First-principles data

compound & system & functional & remark & result \\
\hline
H-terminated Si(110) except at the reaction site & reaction SiH3Cl(g) → SiH2Cl* + H* (dissociative adsorption) at two bonded surface atoms (bare Si and bare Si), 1.25 nm² supercell & transition-state theory on HSE06-D3(BJ)//r²SCAN+rVV10 & r2SCAN+rVV10 missed its lab check on barriers & common logarithm of the rate constant in s⁻¹ for the adsorbed reactant to cross the barrier at 800 °C 11.1; common logarithm of the rate constant in s⁻¹ for the adsorbed reactant to cross the barrier at 1000 °C 11.3 \\
hydroxylated α-cristobalite SiO2(101) with 4.9 single silanols per nm² & reaction O-W(NtBu)2(NMe2)* + H2O → O-W(NtBu)2(OH)* + HNMe2 (co-reactant's ligand exchange; following O-H* + W(NtBu)2(NMe2)2 → O-W(NtBu)2(NMe2)* + HNMe2; the grafted W is bonded to one O of the surface), 1.63 nm² supercell & transition-state theory on rev-vdW-DF2//r²SCAN+rVV10 & r2SCAN+rVV10 missed its lab check on barriers; the products lie above the transition state & common logarithm of the rate constant in s⁻¹ for the adsorbed reactant to cross the barrier at 300 °C 7.3; common logarithm of the rate constant in s⁻¹ for the adsorbed reactant to cross the barrier at 400 °C 8.0 \\